First-principles data

Task: estimate the r²SCAN result for Nd2O6VZr(111) surface (P2_1/c, #14) (remark: 4f levels left out).
Answer: valence band maximum below the vacuum level 3.20 eV

Q: What does r²SCAN give for Nb4VN5 (P63/mmc)?
A: The formation energy is -1.31 eV per atom.

Task: estimate the r2SCAN, by a search for non-collinear orders result for Al2Ba3O12Os2Sr (Pn-3m, #224).
Answer: total magnetic moment allowing for noncollinear order 0.00 μB per formula unit

Task: estimate the r²SCAN result for Fe2RhTa (Fm-3m, #225).
Answer: formation energy -0.10 eV per atom

Task: estimate the r2SCAN+U result for CuO2Pt (Pmna, #53).
Answer: computed minimum vertical gap between the valence and conduction bands 1.14 eV

Task: estimate the r²SCAN result for BeB9O13(OH)3 (P1).
Answer: formation energy -2.33 eV per atom

Task: estimate the r2SCAN+rVV10 result for Al3BiTe3(010) surface (C222_1, #20).
Answer: surface energy γ 0.45 J/m²

Q: What does r²SCAN give for HfO5Sr3 (Fm-3m, #225)?
A: The formation energy is -3.13 eV per atom.

Task: estimate the r2SCAN+U result for NiAs-type MnO (P63/mmc).
Answer: maximum altermagnetic spin splitting 0.76 eV, mean altermagnetic spin-splitting energy ⟨ΔE⟩ 0.108 eV and energy of the lowest non-altermagnetic order relative to the lowest altermagnetic order 2.4 meV per magnetic atom

Q: What does r²SCAN give for AgNbO3 (Fd-3m)?
A: The magnetic moment is 0.00 μB per atom.

Task: estimate the r²SCAN result for Ba2BiO6Sb(210) surface (Fm-3m, #225).
Answer: surface energy γ 0.90 J/m²

Task: estimate the r²SCAN result for Au3LaZn5 (P2_1/m, #11).
Answer: volume 18.3 A^3/atom